Calculated properties

According to r2SCAN+rVV10, the monoclinic HfO<sub>2</sub>(10-1)/body-centered cubic Mo(110) interface (remark: this method missed its lab check) has a clamped-ion relative permittivity of the film in the thickness direction of 4.43. At the HSE06 level, the cubic KCl(100)/cubic Si(100) heterojunction (remark: this method missed its lab check) shows a conduction band offset E<sub>c</sub>(KCl) − E<sub>c</sub>(Si) of 1.87 eV. At the r2SCAN+rVV10 with HSE06 band edges level, the tetragonal ZnGa<sub>2</sub>S<sub>4</sub>(100)/orthorhombic Rh<sub>2</sub>O<sub>3</sub>(100) heterojunction shows a valence band offset E<sub>v</sub>(ZnGa<sub>2</sub>S<sub>4</sub>) − E<sub>v</sub>(Rh<sub>2</sub>O<sub>3</sub>) of 0.08 eV and a conduction band offset E<sub>c</sub>(ZnGa<sub>2</sub>S<sub>4</sub>) − E<sub>c</sub>(Rh<sub>2</sub>O<sub>3</sub>) of 1.08 eV. According to r2SCAN+rVV10, the Ni(100)/1L-MoSSe (S side down) junction has an energy per unit area to separate the interface into unrelaxed slabs of 1.938 J/m², a height of the monolayer above the substrate surface of 1.921 Å, a contact work function of 5.046 eV and a sheet-induced vacuum level shift of -0.754 eV.